Computed values

Q: What does SCAN give for Pb3SnSeTe3 (P4/mmm) (+2% biaxial strain in the (001) plane)?
A: The E_strain is 9.873 meV/atom and the avg. in-plane stress (+ = tension) is 2.255 GPa.

Task: estimate the LDA result for Na₂ZnSiS₂Se₂ (Fmm2) (biaxial ε_∥ = +2.4%, (010) plane).
Answer: E_strain 8.115 meV/atom and avg. in-plane stress (+ = tension) 2.265 GPa